DFT results

Task: estimate the RPBE result for Hf3Co4NiB2 (space group P4/mbm) (compare: elements).
Answer: volume calculated with the RPBE functional 12.60 Å³/atom, ΔE_f (RPBE) -0.502 eV atom⁻¹ and largest atomic magnetic moment calculated with the RPBE functional 0.00 μ_B

Task: estimate the r2SCAN result for LiTaS3 (space group C2/m).
Answer: ΔE_f -1.17 eV atom⁻¹

Q: What does HSE06 give for LiAuI4 (space group P21/c)?
A: The computed direct gap E_g^dir is 1.34 eV.

Task: estimate the r2SCAN result for RbInCrF4 (space group Cm).
Answer: max. atomic moment 2.75 μ_B, μ_0M 0.00 T and energy change from FM to the most stable non-FM ordering -71 meV per magnetic atom

Task: estimate the PBE result for Mg2V4H13 (space group P2/m).
Answer: average volume per atom 6.4 Å³/atom

Q: What does r2SCAN give for YF3 (space group P63/mmc)?
A: The computed direct gap E_g^dir is 8.35 eV.

Task: estimate the r2SCAN+rVV10 result for Y2ScH3Te3 (space group P63/mmc).
Answer: average volume per atom 18.6 Å³/atom

Q: What does r2SCAN give for RbLi2ScF6 (space group R3m)?
A: The calculated density is 2.94 g/cc, the signed distance to the hull of all other phases (positive above) is 77 meV per atom and the cohesive energy per atom is 4.85 eV atom⁻¹.

Q: What does r2SCAN give for CsKNaSb (space group F-43m)?
A: The computed direct gap E_g^dir is 1.44 eV.

Task: estimate the r2SCAN result for RhP2 (space group Pnnm).
Answer: ΔE_f -0.68 eV atom⁻¹

Q: What does r2SCAN+rVV10 give for K2AgTaSe4 (space group Fddd)?
A: The calculated density is 4.76 g/cc, the signed distance to the hull of all other phases (positive above) is -13 meV per atom and the cohesive energy per atom is 4.07 eV atom⁻¹.

Q: What does the learned potential PET-MAD, at its own relaxed structure and not DFT's give for Sc3PtGe2 (space group Pnma)?
A: The mean atomic volume of the MLFF-optimized structure is 19.80 Å³/atom, the MLIP formation energy (MLIP-relaxed structures) is -1.035 eV atom⁻¹ and the MLIP energy above competing phases (MLIP-relaxed structures) is 42 meV per atom.

Q: What does PBE give for Ti3Os (space group Pm-3n)?
A: The average volume per atom is 15.8 Å³/atom.

Q: What does r2SCAN+U give for CsCoFeO4 (space group P2221)?
A: The average volume per atom is 20.0 Å³/atom.

Task: estimate the r2SCAN result for Ti8P15 (space group Pm).
Answer: average volume per atom 14.6 Å³/atom

Task: estimate the r2SCAN+rVV10 result for Gd2GeI2 (space group P-3m1).
Answer: magnetic moment 0.00 μB/atom

Q: What does PBE give for RhH (space group Fm-3m) (no spin)?
A: The bulk modulus B is 231 GPa.

Q: What does r2SCAN give for Hf12Co2Be4Sn (space group Immm) (spin-restricted)?
A: The ΔE_f is -0.07 eV atom⁻¹.

Task: estimate the PBEsol+DMFT at 600 K result for TiBr3 (space group Pm-3m) (double counting: following, kelvin: 600).
Answer: magnetic-ion character at the poorer band edge in DMFT, set to 0 if gapless or if a wide band determines the gap 0.0 %

Q: What does r2SCAN give for V3Cr2IrSi2 (space group Pmm2)?
A: The ΔE_f is -0.47 eV atom⁻¹.

Task: estimate the r2SCANh result for K2GeTeO6 (space group R3).
Answer: ΔE_f -1.65 eV atom⁻¹

Q: What does r2SCAN+D4 give for Hg2NBr (space group P63/mmc)?
A: The ΔE_f is 0.12 eV atom⁻¹.
Experiment gives Hg2NBr (phase not stated) a formation enthalpy of 15 kcal/mol, or 0.163 eV/atom.

Q: What does r2SCAN give for Sr3AgNiO5 (space group Imm2)?
A: The ΔE_f is -2.06 eV atom⁻¹.

Q: What does r2SCAN+rVV10 give for MgFeP (space group P4/nmm)?
A: The calculated density is 4.20 g/cc, the cohesive energy per atom is 3.96 eV atom⁻¹ and the DOS at the Fermi level is 0.035 per eV per atom.

Task: estimate the r2SCAN result for PuPtPb (space group F-43m).
Answer: average volume per atom 26.0 Å³/atom

Q: What does r2SCAN give for Mn2Se3 (space group R-3m)?
A: The ΔE_f is -0.74 eV atom⁻¹.

Task: estimate the r2SCAN result for GdIn3 (space group Pm-3m).
Answer: average volume per atom 24.8 Å³/atom

Q: What does r2SCAN+rVV10 give for YO(OH) (space group Pm)?
A: The calculated density is 4.68 g/cc, the signed distance to the hull of all other phases (positive above) is 17 meV per atom and the cohesive energy per atom is 5.99 eV atom⁻¹.

Q: What does r2SCAN+U give for FeTiO4 (space group I41md)?
A: The max. atomic moment is 3.39 μ_B, the μ_0M is 0.76 T and the energy change from FM to the most stable non-FM ordering is 21 meV per magnetic atom.

Q: What does r2SCAN give for CeWFeB6 (space group Imm2) (no spin)?
A: The ΔE_f is -0.49 eV atom⁻¹.

Task: estimate the r2SCAN result for K3CuTe2 (space group R32).
Answer: computed energy band gap 2.29 eV

Q: What does PBE give for Mn3Co3NiSn (space group Pmm2)?
A: The magnetic moment is 1.75 μB/atom.